DFT results

HSE06 hybrid DFT run on orthorhombic CuZn2Mg3 (space group Cmmm) (remark: without LO-TO splitting) finished: highest optical phonon frequency at Γ = 256 cm-1
PET-OMat-S (machine-learned potential) run on tetragonal InAl8 (space group I4/mmm) finished: C44 = 19.77 GPa, Poisson's ratio from the Hill-averaged bulk and shear moduli = 0.370, speed of sound (longitudinal, polycrystalline) = 5.078 km/s, transverse elastic wave velocity in the polycrystal = 2.305 km/s, θD from elastic constants = 296.6 K
GGA-PBEsol run on rhombohedral InLu2S (space group R-3m) finished: E_f = -1.2 eV atom⁻¹
r2SCAN50 run on Sn3Ge3Se3STe2 (space group Cm) (remark: doubtful: it includes the strain energy of another functional's geometry) finished: mixing energy relative to Sn3Ge3Se4Te2 and Sn3Ge3S4Te2 in the Cm structure = -6.688 meV atom⁻¹